First-principles data

HfMoP₂ [Imm2, no. 44], (010)-oriented surface, 5.1-Å-thick slab | DFT (PBE) | mean NN distance: 2.446 angstrom | vertical distance between the film's topmost and bottommost nuclei: 3.465 angstrom | shortest interatomic contact: 2.396 angstrom
TaSi2, (0001) film, about 11 Å thick, with Mo for the outermost Ta | r²SCAN+SOC | near-Fermi-level density of states (DOS, window half-width ≈ 0.2 eV): 0.491 states/eV per atom